DFT results

Compound & Symmetry & Theory & N$_{V}$ (300 K) [cm^-3] & Energy separation to the next valence band of the same spin [eV] & Energy separation between the spin-up and spin-down valence-band maxima [eV] \\
\hline
rhombohedral ZnTiSn(PO$_{4}$)$_{3}$ & R3c & r2SCAN+U & 9e+20 & 0.00 & 2.73 \\
trigonal BaLaPuO$_{6}$ & P$\bar{3}$1c & r²SCAN & 4.1e+20 & 0.05 & 0.02 \\